Calculated properties

cubic CuBr (110)/cubic ZnS (110) by r2SCAN+rVV10 => ideal work of separation (W_sep) 0.853 J/m², shortest film–substrate distance 2.17 Å, interfacial dipole -0.151 eV
hexagonal ScB₂ (101̄1)/tetragonal CuBSe₂ (101) by r2SCAN+rVV10 => shortest film–substrate distance 1.99 Å, interfacial dipole -0.626 eV
Mn5Si3-type Ti₅Si₃ (101̄0)/orthorhombic MgSiN₂ (010) by r2SCAN+rVV10 => shortest film–substrate distance 1.93 Å, interfacial dipole 0.209 eV
orthorhombic SrHfO₃ (010)/tetragonal AlInAs₂ (001) [zincblende (100)] heterointerface by r2SCAN+rVV10 with HSE06 band edges => valence-band edge of SrHfO₃ above that of AlInAs₂ -2.33 eV, conduction-band edge of SrHfO₃ above that of AlInAs₂ 2.01 eV
face-centered cubic Au (111)/NaCl-type NaI (100), fit 2 by r2SCAN+rVV10 => shortest film–substrate distance 3.10 Å, interfacial dipole 0.986 eV
RhCoFeMn (F4̄3m, cubic) by r2SCAN => density 8.88 g/cm^3, decomposition energy (negative if stable) 62 meV per atom, cohesive energy 4.77 eV atom⁻¹, DOS at EF 0.25 per eV per atom
BePtTi₂ (Pmmn, orthorhombic) by r2SCAN => density 8.69 g/cm^3, cohesive energy 5.28 eV atom⁻¹, DOS at EF 0.60 per eV per atom
ZnSe₀.₅Te₀.₅/Zn₀.₉₃₇₅Mg₀.₀₆₂₅S₀.₃₁₂₅Se₀.₆₈₇₅ on a (001) GaAs substrate by HSE06+SOC => conduction-band edge of Zn₀.₉₃₇₅Mg₀.₀₆₂₅S₀.₃₁₂₅Se₀.₆₈₇₅ above that of ZnSe₀.₅Te₀.₅ -0.311 eV, valence-band edge of ZnSe₀.₅Te₀.₅ above that of Zn₀.₉₃₇₅Mg₀.₀₆₂₅S₀.₃₁₂₅Se₀.₆₈₇₅ 0.916 eV, calculated band gap Eg of ZnSe₀.₅Te₀.₅ 1.92 eV, calculated band gap Eg of Zn₀.₉₃₇₅Mg₀.₀₆₂₅S₀.₃₁₂₅Se₀.₆₈₇₅ 2.52 eV
tetragonal Sr₄As₂O (001)/orthorhombic AlInN₂ (010) [wurtzite (10-10)] heterointerface by r2SCAN+rVV10 with HSE06 band edges => valence-band edge of Sr₄As₂O above that of AlInN₂ 0.977 eV, conduction-band edge of Sr₄As₂O above that of AlInN₂ 0.210 eV
TaTiC (Imma, orthorhombic) by r2SCAN => bulk modulus B0 196 GPa
InAuNb₈ (P4mm, tetragonal) by r2SCAN => ΔEf -0.06 eV atom⁻¹
cubic LiZn (111)/cubic CdF₂ (111) by r2SCAN+rVV10 => shortest film–substrate distance 1.78 Å, interfacial dipole -1.70 eV
Cr(110) on HfSiO4(100) (zircon structure) by r2SCAN+rVV10 => vertical distance across the interface 1.72 Å
D022 vanadium trialuminide by r2SCAN => −ΔE for reaction with Mg(s) 0.00 eV per Mg atom, first-stage gravimetric Mg uptake capacity 0.0 %
cubic ZnGa₂O₄ (110)/orthorhombic MgB₇ (010) by r2SCAN+rVV10 => ideal work of separation (W_sep) 3.10 J/m², shortest film–substrate distance 1.49 Å, interfacial dipole 0.676 eV
I41md TaP(001) on P42/mnm SnO2(110) by r2SCAN+rVV10 => shortest film–substrate distance 2.17 Å, interfacial dipole -1.09 eV